Calculated properties

## SnHfPb2O6 [Fm-3m]
GGA-PBEsol results
conduction-band effective mass: 0.28 m0

## HfSiO4 [Fmmm], uniaxial ε_[010] = -2.4%, ε⊥ = 0
GGA-PBEsol results
conduction-band effective mass: 0.76 m0

## V2O5 [P-1], ε_biax = +1% in the (100) plane
PBE+D3(BJ) results
remark: doubtful
conduction-band effective mass: 3.20 m0

## Tl3AsS3 [R3m]
GLLB-SC results
conduction-band effective mass: 0.38 m0

## Rh2O3(III)-type In2O3, ε_biax = -1.5% in the (001) plane
GGA-PBE results
conduction-band effective mass: 0.14 m0
measured: unstrained In2O3 (cubic, Ia-3): electron mass = 0.3 m_e

## Al2ScYN4 [Pmm2], uniaxial [100] strain of -4.5%
r2SCAN+rVV10 results
conduction-band effective mass: 0.36 m0

## AlGaInP3 [P3m1]
revPBE results
conduction-band effective mass: 0.13 m0

## In2Sc2YN5 [Cmcm]
r2SCAN+rVV10 results
conduction-band effective mass: 0.41 m0

## AlGa2ScO6 [R3], uniaxial [0001] strain of +2.4%
GGA-PBE results
conduction-band effective mass: 0.38 m0

## ordered Sn0.25Si0.75O2 [P2/m], uniaxial [001] strain of +0.75%
r²SCAN results
conduction-band effective mass: 0.45 m0

## HgSrPI [Pmm2]
PBE+D3(BJ) results
conduction-band effective mass: 0.29 m0

## AlSc2In3N6 [P31m]
r²SCAN results
conduction-band effective mass: 0.24 m0

## MgHf2O5 [Cmcm], +0.5% biaxial strain in the (010) plane
GGA-PBEsol results
remark: doubtful
conduction-band effective mass: 0.47 m0

## GeSSe [P3m1]
rSCAN results
remark: doubtful: the gap is so narrow that the bands may be inverted
conduction-band effective mass: 0.28 m0

## TaBiBa2O6 [R-3], -3% equibiaxial strain in (0001), other strain components zero
GGA-PBE results
conduction-band effective mass: 0.50 m0

## arsenopyrite FeAsS, ε_biax = -1% in the (100) plane
GGA-PBE results
conduction-band effective mass: 2.52 m0